Calculated properties

Within r2SCAN+rVV10, CsCdScTe3 (Cmcm) is found to have a lowest optical phonon frequency at Γ of 38 cm^-1 and a highest zone-centre phonon wavenumber with the longitudinal-optical (LO) correction of 229 cm^-1.
SnGeTe$_2$ (R3m) was studied in HSE06, where its computed energy gap equals 0.57 eV.
Within r²SCAN, WTaCsO$_6$ (R3m) is found to have a low-frequency dielectric constant of 18.2.
BiPtLi (F$\bar{4}$3m) was studied in r²SCAN, where its average interband ε$_2$ from 800 to 2500 nm equals 17.8, its ⟨σ$_{abs}$⟩/V over the 700–1350 nm band for a small sphere in H₂O equals 4.4 μm² per μm³ and its ⟨σ$_{abs}$⟩/V over the 400–700 nm band for a small sphere in H₂O equals 38.3 μm² per μm³.
PtCa$_2$I$_2$ (R$\bar{3}$m) was studied in r²SCAN, where its computed smallest direct band-gap energy E$_g$,dir equals 1.81 eV.
CoTlO$_2$ (R$\bar{3}$m) was studied in r2SCAN+U, where its crystal density equals 10.19 g/cm³, its energy above the convex hull of competing phases equals 239 meV/atom and its DOS at E$_F$ equals 0.14 per eV per atom.
BeLi$_4$P$_2$ (P$\bar{4}$m2) was studied in HSE06, where its net magnetization equals 0.00 Bohr magnetons per atom.
CuMgLa (P$\bar{6}$2m) was studied in phonons alone in PBEsol, at 300 K, where its electronic mean free path ℓ at room temperature equals 2.1 nm.